Computed values

crystal; symmetry; method; result; experiment
wurtz-kesterite Cu2ZnSiS4; -; HSE; "computed least direct gap 3.05 eV; density 3.94 g/cm³; energy above competing phases -27 meV/atom"; "Cu2ZnSiS4 (orthorhombic, Pmn21): density 3.964 g/cm³ (calculated from X-ray cell); Cu2ZnSiS4 (wurtz-stannite, Pmn21): smallest direct gap 3.32 eV (300 K)"
TaOI2; C2/m; HSE; computed least direct gap 1.85 eV; -